Computed values

| formula | case | functional | remark | Ar vibrational frequency (frozen host, lowest of three modes) [cm⁻¹] | second-highest of the three vibrational frequencies of Ar in the frozen host [cm⁻¹] | highest of the three local vibrational mode (LVM) frequencies of Ar in the frozen host [cm⁻¹] |
|---|---|---|---|---|---|---|
| one additional Ar atom incorporated in an amorphous Ti35Si22N43 matrix | in one cell, at the highest saddle of the easiest endless path, with nearby atoms Ti 2.49, N 2.51, Ti 2.52, N 2.56, Si 2.56, Si 2.63, N 2.68, N 2.68, N 2.78, Ti 3.00 Å away | r²SCAN | a learned potential made the glass; no mode is imaginary here, as the unstable one also moves the host | 185 | 281 | 328 |